Task: estimate the r²SCAN result for a neutral N vacancy in Ti3CuN (Cmcm).
Answer: net moment change per monovacancy (ΔM$_{vac}$) 0.00 μ_B

Task: estimate the r²SCAN+U result for a neutral tungsten vacancy defect in WFe$_{2}$O$_{6}$ (Pbcn).
Answer: net moment change per monovacancy (ΔM$_{vac}$) 0.00 μ_B

Task: estimate the r²SCAN result for a neutral O vacancy in Cs2TiGe3O9 (P63/m).
Answer: net moment change per monovacancy (ΔM$_{vac}$) 0.00 μ_B

Q: What does r²SCAN give for a neutral nitrogen vacancy defect in MgNaN (P4/nmm)?
A: The net moment change per monovacancy (ΔM$_{vac}$) is 0.00 μ_B.

Task: estimate the r²SCAN+rVV10 result for a neutral silver vacancy defect in CdAg$_{2}$SiTe$_{3}$Se (Cm).
Answer: net moment change per monovacancy (ΔM$_{vac}$) 0.00 μ_B

Q: What does r²SCAN give for a neutral rhodium vacancy defect in RhLaS$_{3}$ (Pnma)?
A: The net moment change per monovacancy (ΔM$_{vac}$) is 1 μ_B.

Q: What does r²SCAN give for a neutral Zn vacancy in Ca2Pt7ZnP3 (I-4m2)?
A: The net moment change per monovacancy (ΔM$_{vac}$) is 0.00 μ_B.

Task: estimate the r²SCAN result for a neutral Zr vacancy in PbZrO4 (I41/a).
Answer: net moment change per monovacancy (ΔM$_{vac}$) 0.00 μ_B